First-principles data

ordered Ta<sub>0.75</sub>Nb<sub>0.25</sub>S<sub>2</sub> (space group No. 25), selenium atom occupying a sulfur lattice site (site 1 of 4), 1 in 16 | PBE+D3(BJ) (remark: doubtful) | density of states within about 0.4 eV of the Fermi level 0.621 states/eV per atom
TaW<sub>3</sub>S<sub>8</sub> (space group No. 25), niobium atom occupying a tungsten lattice site (site 3 of 3), 1 in 6 | r2SCAN+D3(BJ) | density of states within about 0.4 eV of the Fermi level 0.341 states/eV per atom
HfTaTe<sub>4</sub> (space group No. 10), iodine atom occupying a tellurium lattice site (next to 1 Hf and 2 Ta), 12.5% I | rev-vdW-DF2 (remark: doubtful: the cells may differ in a second way, such as a distortion that only some of them made, so their differences needn't come from the stated change) | density of states within about 0.4 eV of the Fermi level 0.484 states/eV per atom
Na2Re2AsP (space group P4mm), neutral Na vacancy (next to 1 As, 4 Na, 4 P and 4 Re), under +3% of biaxial strain in the (001) plane, 24-atom cell | optB88-vdW | density of states within about 0.4 eV of the Fermi level 0.633 states/eV per atom
1T-PtSe<sub>2</sub> (space group No. 164), neutral hydrogen interstitial, 27-atom cell | PBE+D3(BJ) | density of states within about 0.4 eV of the Fermi level 0.276 states/eV per atom
PtPd<sub>3</sub>Te<sub>4</sub>Se<sub>4</sub> (space group No. 156) | PBE | density of states within about 0.4 eV of the Fermi level 0.412 states/eV per atom
InGaNAs (space group No. 160), neutral vacancy on the nitrogen sublattice, 28-atom cell | PBE (remark: doubtful) | density of states within about 0.4 eV of the Fermi level 0.194 states/eV per atom
NbMoN<sub>2</sub> (space group No. 25), carbon atom occupying a nitrogen lattice site (next to 2 Mo and 4 Nb), 25% C | PW91 | density of states within about 0.4 eV of the Fermi level 0.250 states/eV per atom
Zr3Hg (space group Pm-3n), neutral N interstitial, 32-atom cell | PBE | density of states within about 0.4 eV of the Fermi level 0.801 states/eV per atom
PtNi<sub>3</sub>GeSi<sub>3</sub> (space group No. 6) | WC | density of states within about 0.4 eV of the Fermi level 0.304 states/eV per atom
CuZnO<sub>2</sub> (space group No. 156), neutral vacancy on the oxygen sublattice (site 1 of 6), 48-atom cell | LDA | density of states within about 0.4 eV of the Fermi level 0.587 states/eV per atom
MoAl<sub>5</sub> (space group No. 167), gallium atom occupying an aluminum lattice site (next to 9 Al and 3 Mo), 3.33% Ga | AM05 | density of states within about 0.4 eV of the Fermi level 0.246 states/eV per atom
LiSb (space group No. 123), gallium atom occupying a lithium lattice site, 1 in 16 | SCAN (remark: doubtful) | density of states within about 0.4 eV of the Fermi level 0.348 states/eV per atom
BeGeAsP (space group No. 6) | optB88-vdW | density of states within about 0.4 eV of the Fermi level 0.065 states/eV per atom
Hf<sub>2</sub>GeSiTe<sub>2</sub> (space group No. 115), neutral germanium-on-silicon antisite defect, 24-atom cell | PBEsol | density of states within about 0.4 eV of the Fermi level 0.175 states/eV per atom
GaAlNAs (space group No. 156), silicon atom occupying a gallium lattice site (4-fold site), 1 in 8 | r²SCAN (remark: doubtful) | density of states within about 0.4 eV of the Fermi level 0.088 states/eV per atom